Calculated properties

α-cristobalite SiO2(101) surface with 4.9 single silanol groups/nm², reaction Y-O-H* + Sn(NMe2)4 → Y-O-Sn(NMe2)3* + HNMe2 (next cycle's ligand exchange; following O-H* + YCp3 → O-Y(C5H5)2* + CpH and then O-Y(C5H5)2* + H2O → O-Y(C5H5)(OH)* + CpH and then O-Y(C5H5)(OH)* + H2O → O-Y(OH)2* + CpH; the grafted Y is bonded to three O and one OH of the surface), simulation cell of area 1.63 nm²
functional: r2SCAN+rVV10
remark: not checked against measurements; a surface group had already gained or lost an atom, unlike in the equation; the starting fragment isn't quite the equation's
reactant adsorption energy (negative if bound): -1.95 eV
reaction energy from separated reactants to separated products: -1.65 eV
energy of reaction with all products still adsorbed, relative to the isolated reactants: -2.77 eV
E_des of the gas-phase product: 1.12 eV

Br/Ge(100)-(2×1) with Br-Ge-Ge-Br dimers, etch step (*Ge)GeBr3 + HCl(g) → *GeH + GeBr3Cl(g) (HCl breaking the last Ge-Ge back bond; once the site has reacted with 2 Br2), in-plane cell area of 1.28 nm²
functional: HSE06-D3(BJ)//r2SCAN+rVV10
remark: not checked against measurements; includes the strain of a crowded layer
reactant adsorption energy (negative if bound): -0.21 eV

(111) surface of silicon with every outermost atom terminated by a single fluorine atom, etch step (*Si)2SiF2 + Br2(g) → (*Si)SiBrF2 + *SiBr (Br2 breaking the Si-Si back bond; once the site has reacted with 1 F2), in-plane cell area of 1.15 nm²
functional: RPBE//r2SCAN+rVV10
remark: not checked against measurements; an adsorbed atom starts beneath the surface
reactant adsorption energy (negative if bound): 0.20 eV